First-principles data

## Cu (Fm3̄m), cleavage along a (111) plane doped with Ru at Cu sites, Γ_Ru = 6.03 nm⁻² (1 per 3 primitive 2D cells), cell charge q = 0, cleaved between atomic planes spaced by 2.06 Å
r2SCAN results
remark: this method missed its lab check
change in the relaxed work of separation per Ru atom (its segregation energy from the crystal to the new surface, negative if it embrittles): 0.14 eV
relative change in the relaxed work of separation (from the pure crystal's): 4.2 %

## zinc-blende GaAs, Cu–vacancy complex (CuGa–VAs), in the q = -1 charge state
r2SCAN results
remark: the vacancy's electrons may be shared out unevenly
Bader charge of Ga (mean over 2 atoms 2.8 Å from the defect's centre): 0.45 e
Bader charge of As (mean over 3 atoms 2.9 Å from the defect's centre): -0.61 e
Bader charge of Ga (one atom 3.5 Å from the defect's centre): 0.59 e
Bader charge of As (mean over 2 atoms 4.0 Å from the defect's centre): -0.64 e
Bader charge of Ga (mean over 4 atoms 4.1 Å from the defect's centre): 0.66 e
Bader charge of As (mean over 2 atoms 4.2 Å from the defect's centre): -0.66 e

## In₂O₃ in the amorphous phase, In atom (neighbours O at 2.08, 2.17, 2.17 and 2.34 Å; H at 1.76 Å; nearest metal In at 2.99 Å; 1.76 Å from the defect) at an O vacancy with one H 2.1 Å away (charge -1; as H on metal; the missing O was bonded to 3 In; the metals nearest to the vacant site are In at 1.6 Å, In at 1.8 Å, In at 2.1 Å, In at 3.6 Å and In at 3.8 Å)
LAK ΔSCF on r2SCAN geometries results
remark: not checked against measurements; a learned potential made the glass; it may ionize in a larger cell; metals trap two of the electrons, and in HSE06 such forms are almost never as stable as charge +1; without the cell's charged background, about 0.2 eV higher per unit of positive charge
core-level In 3d binding-energy shift (relative to its element's mean in the defect-free film): -0.06 eV

## bare (110)-oriented molybdenum surface, O atom (bonded to C, and to 2 Mo of the surface) of intact adsorbed COS, adsorbed at an areal density of 0.89/nm²
RPBE ΔSCF on r2SCAN+rVV10 geometries results
remark: not checked against measurements; partly dissociated, with a bond stretched by over 18%; at best metastable, as a reacted form is lower
core-level O 1s binding-energy shift (relative to O bonded to C in gaseous COS, after adding the adsorbate-free surface's work function): -4.60 eV